Calculated properties

compound, symmetry, system, method, result
La2Pd3ZnSn4, P-4m2, 119Sn Mössbauer spectrum, r²SCAN, ⟨δ⟩ relative to CaSnO₃ or SnO₂ 1.75 mm/s
KTbP4O12, P21, -, r²SCAN, average Bader volume of K 19.8 Å^3; average Bader volume of Tb 13.4 Å^3; average Bader volume of P 2.9 Å^3; average Bader volume of O 16.0 Å^3